DFT results

- half-Heusler CoNbGe(110) surface, 14.0 Å thick: hybrid DFT (HSE06) computed smallest direct gap 0.353 eV
- trigonal ordered Si0.5Ge0.5 (space group P3m1), As at the Ge position (AsGe) (site 1 of 3), 1 of 12 replaced: DFT (LDA) ΔE_sub 0.45 eV
- monoclinic Sc4AsTe3Se (space group Cm): WC DOS within ~0.4 eV of E_F 0.417 states/eV per atom
- Sc3Pd7 (space group C2/m), (100) surface, 21.1 Å film: DFT-PBEsol WF 3.72 eV
- wolframite indium orthotantalate, Zn at the In position (ZnIn), 1 of 4 replaced: N12 ΔE_sub 2.63 eV
- tetragonal AuRhMg2 (space group P4/mmm), Zn at the Au position (ZnAu), 1 of 8 replaced: DFT (r2SCAN) DOS within ~0.4 eV of E_F 0.292 states/eV per atom
- monoclinic Ga3InP3As (space group Cm), neutral P-on-Ga antisite (PGa) (site 1 of 4), 32-atom host supercell, chemical potentials taken from the elemental phases: hybrid DFT (HSE06) (remark: doubtful: it includes the strain energy of another functional's geometry) formation enthalpy 3.11 eV
- orthorhombic ordered Mg0.5Cd0.5S(010) surface (space group Pmmn), 13.2 Å thick: SCAN+rVV10 E_vac − E_CBM 3.93 eV